Calculated properties

r2SCAN+rVV10 gives C5H5BrCuIN2 (space group P21/c, no. 14) an electron effective mass along [010] of 1.5 m0, an electron effective mass in a direction tilted 25 degrees from the a axis of 5.8 m0 and an effective electron mass at 9° to the [101] direction of 14 m0.